First-principles data

We ran RPBE//r²SCAN+rVV10 on the reaction SiH3Cl(g) → SiH2Cl* + H* (dissociative adsorption) at the two atoms of one dimer (bare Si and bare Si) on otherwise chlorine-terminated Si(001)-2×1 surface (periodic cell with a 2.36 nm² cross section) (remark: not checked against measurements) and found that its ΔE_ads of the pre-reaction complex (negative when bound) is -0.03 eV and its energy of reaction from isolated reactants to product is -1.61 eV.